Q: What does DFT-HSE06 give for a (11-20)-oriented Sr2CN2F2 surface [No. 164] (10.0 Å thin film)?
A: The theoretical E_g is 3.72 eV.

Q: What does r2SCAN+D3(BJ) give for a neutral S vacancy (site 6 of 10) in Hf2ZrNb2S10 [P3m1] (45-atom cell, from the pure elements)?
A: The formation energy E_f is 3.89 eV.

Q: What does rVV10 give for GaAlSeS [P-3m1]?
A: The elastic stiffness constant C13 is 11.11 GPa, the elastic stiffness constant C33 is 40.44 GPa, the elastic stiffness constant C44 is 8.00 GPa and the ν (Hill average) is 0.267.

Task: estimate the DFT-PBEsol result for the (001) surface of scheelite LuNbO4 [I41/a] (10.7 Å film).
Answer: surface energy per unit area 0.95 J/m^2

Q: What does DFT-r2SCAN give for the neutral aluminum vacancy (VAl) (next to 8 Al and 2 Ru) in YRuAl11 [No. 2] (26 atoms per supercell)?
A: The D(E) averaged from about 0.4 eV below to about 0.4 eV above E_F is 0.370 states/eV per atom.

Task: estimate the DFT-HSE06 result for a neutral Rh vacancy in MgLaRh4 [F-43m] (24-atom cell, from the pure elements) (remark: doubtful: it includes the strain energy of another functional's geometry).
Answer: formation energy E_f 1.50 eV

Q: What does DFT-r2SCAN give for a (110) film of SrCaPtAu (~8 Å thick, outermost Au replaced by Pd) (remark: doubtful: the k-mesh, or the interpolation on it, may be too coarse)?
A: The work function is 2.85 eV.

Task: estimate the DFT-PBEsol result for Ac4O4Br3Cl [I4mm].
Answer: V/N 22.1 Å³/atom

Task: estimate the DFT-HSE06 result for a (100)-oriented BaIrNiAs2 surface [No. 119] (4.0 Å thin film).
Answer: work function 4.41 eV

Task: estimate the DFT-r2SCAN result for K4HClBr2 [P2/m].
Answer: V/N 32.0 Å³/atom

Q: What does DFT-PBEsol give for substitutional nickel on the chromium site (NiCr) in CrRh3 [No. 221] (1/8 substitution) (remark: doubtful)?
A: The ΔE_sub is 0.63 eV.

Q: What does DFT-PBEsol give for Ga3AlN3P [No. 156]?
A: The D(E) averaged from about 0.4 eV below to about 0.4 eV above E_F is 0.071 states/eV per atom.

Task: estimate the DFT-r2SCAN result for substitutional zirconium on the niobium site (ZrNb) in niobium(II) sulfide [No. 164] (1/18 substitution).
Answer: lattice parameter a 3.304 angstrom, unit-cell parameter c 6.654 angstrom, ⟨d⟩ from the doped site to its 6 NNs 2.554 angstrom and ΔV/V (per-atom volumes) 0.756 %

Task: estimate the DFT-HSE06 result for substitutional calcium on the magnesium site (CaMg) (site 3 of 3) in Mg5In [No. 12] (1/45 substitution) (remark: doubtful).
Answer: D(E) averaged from about 0.4 eV below to about 0.4 eV above E_F 0.347 states/eV per atom

Task: estimate the SevenNet-0 (machine-learned potential) result for substitutional fluorine on the oxygen site (FO) (4-fold site) in Cu2ZnSiO4 [No. 12] (1/16 substitution).
Answer: ΔE_sub -0.17 eV

Task: estimate the TPSSh result for Sb4SiSe2S6 [R3m].
Answer: lowest photon energy hν with α ≥ 10 μm⁻¹ 2.213 eV, reflectivity at 589 nm 35.53 %, real part of the complex refractive index at 589 nm 3.922, extinction coefficient κ (λ = 589 nm) 0.329, real part of the complex refractive index at 193 nm 1.568 and extinction coefficient κ (λ = 193 nm) 2.180

Task: estimate the DFT-HSE06 result for CaZn2GaAl [No. 119] (remark: doubtful: it includes the strain energy of another functional's geometry).
Answer: E_f -0.30 eV atom⁻¹

Task: estimate the r2SCAN+D3(BJ) result for a neutral Cd-on-Te antisite (next to 1 Cd and 3 Mg) in Mg2Cd3Se3Te2 [Cm] (30-atom cell) (remark: doubtful: the moment doesn't fit the electron count, so bands are partly filled on this k-mesh).
Answer: total spin magnetic moment of the cell 1.556 μ_B and largest local magnetic moment (spin contribution) 0.134 μ_B

Task: estimate the BLYP result for a (101) film of CaY4Pt5 (about 10 Å thick ({510} on the underlying cubic axes), with Pd for the outermost Pt).
Answer: theoretical E_g 0.00 eV

Q: What does DFT-r2SCAN give for Ti2Pt2AlSb [No. 122]?
A: The E_f is -1.02 eV atom⁻¹.

Task: estimate the DFT-PBEsol result for a neutral Br vacancy (next to 8 Br, 1 La, 1 Na and 2 Sr) in NaSrLaBr6 [P3] (27-atom cell).
Answer: total spin magnetic moment of the cell 1 μ_B and largest local magnetic moment (spin contribution) 0.250 μ_B

Q: What does DFT-PBEsol give for a (100)-oriented Sc6BiSe3 surface [No. 11] (10.0 Å thin film)?
A: The surface energy per unit area is 0.99 J/m^2.

Task: estimate the PET-OMAD-S (machine-learned potential) result for Cu2SnSeTe2 [Cmc21].
Answer: V/N 26.3 Å³/atom

Q: What does MACE-MPA-0+D3(BJ) (machine-learned potential) give for a (010)-oriented Ba2SiO2S2 surface [No. 11] (9.1 Å thin film)?
A: The surface energy per unit area is 0.68 J/m^2.

Q: What does optB86b-vdW give for substitutional zirconium on the scandium site (ZrSc) in ScBr2I [No. 12] (1/8 substitution)?
A: The total spin magnetic moment of the cell is 0.999 μ_B and the largest local magnetic moment (spin contribution) is 0.469 μ_B.

Q: What does SevenNet-l3i5 (machine-learned potential) give for a (110)-oriented Ti2CoCu surface [No. 99] (6.4 Å thin film)?
A: The surface energy per unit area is 1.70 J/m^2.

Q: What does DFT (LDA) give for substitutional sodium on the lead site (NaPb) (site 4 of 4) in Pb4Sn3Se2Te5 [No. 8] (1/12 substitution)?
A: The ΔE_sub is -0.75 eV.

Q: What does DFT-r2SCAN give for substitutional platinum on the aluminum site (PtAl) in CsCl-type PdAl (with 3.7% platinum)?
A: The lattice parameter a is 3.054 angstrom, the ⟨d⟩ from the doped site to its 8 NNs is 2.835 angstrom and the ΔV/V (per-atom volumes) is 0.271 %.

Q: What does DFT-HSE06 give for ordered Sn0.5Si0.5O2 [No. 173]?
A: The E_f is -2.15 eV atom⁻¹.

Q: What does DFT-PBEsol give for the neutral titanium vacancy (VTi) in Ti2Ir [No. 139] (27 atoms per supercell)?
A: The D(E) averaged from about 0.4 eV below to about 0.4 eV above E_F is 0.819 states/eV per atom.

Task: estimate the DFT-r2SCAN result for a (001)-oriented BaAuGa surface [No. 198] (10.4 Å thin film).
Answer: nearest-neighbor distance averaged over all atoms 2.759 angstrom, slab thickness d between the centres of the outermost atoms 8.739 angstrom and closest atom–atom distance 2.492 angstrom

Task: estimate the DFT-PBEsol result for RbKCd2As2 [No. 164].
Answer: B_0 28 GPa